[DFT-r2SCAN] CuBS2 [P2_1]: electronic permittivity = 8.20, ionic permittivity = 1.47, refractive index = 2.86, birefringence = 0.242, reflectance below the gap = 0.233, electronic polarisability = 10.6 Å³ per formula unit